DFT results

rhombohedral thallium bismuth selenide(11-20) slab [R-3m, #166], d_slab = 8.6 Å by PBE → E_surf 0.24 J m⁻²